Calculated properties

crystal  symmetry  system  method  work function φ [eV]
Hg4Pt3Pd  P4/mmm  (210) slab  DFT-PBEsol  4.72
AlPt9  P-1  (10-2) slab  DFT (r2SCAN)  5.60
Ir3B  P63/mmc  (10-11) slab  DFT (r2SCAN)  5.38
CaLa2Cu6  P6/mmm  (10-11) surface  DFT (r2SCAN)  2.91
SnAg4Pd2  Cmmm  (010) slab  r²SCAN+rVV10  4.21
La3RhC4  Immm  (010) surface  r²SCAN+rVV10  2.77
Pt3Si  Pnma  (010) surface  DFT (r2SCAN)  5.15
ScCo3B2  P6/mmm  (11-21) surface, no spin  DFT-PBEsol  4.66
Ir4Ba5As4Br2F4  I4/mmm  (001) slab  r²SCAN+rVV10  4.21
Ta2Au6Al  Fmmm  (101) surface  DFT (r2SCAN)  4.82
Au2VTa2C2  R-3m  (0001) slab  DFT (r2SCAN)  4.25
Y3Pd5  Cmcm  (111) surface  DFT (r2SCAN)  3.89